DFT results

## BiSb3P4S4 (P1)
r2SCAN+rVV10 results
remark: doubtful: the reference from which the result counts may be unsound
alloy formation enthalpy from the P1 parent compounds SbPS and BiPS: 0.300 meV per atom

## triclinic Bi₃SbP₄S₄ (P1)
N12-SX results
remark: doubtful: it includes the strain energy of another functional's geometry
alloy formation enthalpy from the P1 parent compounds SbPS and BiPS: -24.91 meV per atom